Calculated properties

formula  symmetry  case  method  remark  result
diffusion of the Ti self-interstitial along the coincidence interface of C54 TiSi2(001) with N-terminated wurtzite AlN(000-1)  -  4:9 commensurate surface cells, twist angle 0.1°, in-plane strains of 2.5% and 1.9% in AlN, axes chosen so that a < b < c  DFT (PBEsol)  the same calculation in r2SCAN missed its lab check; an idealized interface; the defect's lowest form includes an antisite, and might come apart  Em along [110] 1.24 eV; in-plane hopping barrier perpendicular to [110] 1.24 eV
tungsten disilicide  I4/mmm, tetragonal  Sb interstitial migration  DFT (r2SCAN)  not checked against measurements  in-plane migration barrier, (001) plane 2.98 eV; upper bound on the 3D migration barrier 4.05 eV
cubic zinc sulfide  -  vacancy-mediated N diffusion on the S sublattice, path: the lowest for long-range travel, charge +1  DFT (r2SCAN)  not checked against measurements  barrier height for migration 2.80 eV; activation volume for migration (positive when the barrier increases with pressure) 4.2 Å3; dE_m/dε for in-plane biaxial strain, (001) plane (ε > 0 in tension, min. over orientations) -177 meV/%; strain derivative of the migration barrier for biaxial strain in the (001) plane (tensile positive), maximum over orientations 124 meV/%; smallest signed change in migration barrier per unit tensile strain over all orientations, uniaxial stress along [110] -91 meV/%; maximum strain derivative of the migration barrier over orientations, uniaxial stress along [110] (tensile strain positive) 89 meV/%
diffusion of the Cu vacancy along the coincidence interface of Al-terminated θ-CuAl2(001) with two sheets of graphene  -  coincidence lattice of 3:20 surface meshes, azimuthal rotation 15°, graphene strained by 3.5% and -0.4%  RPBE+D4  the same calculation in r2SCAN missed its lab check; an idealized interface; its electronic state is unsure; its dispersion energy is unsure  Em along [010] 0.67 eV; Em along [-100] 0.67 eV; excess migration barrier over bulk for the easiest direction -0.02 eV; migration barrier in the easiest direction minus the bulk's, plus the segregation energy -0.12 eV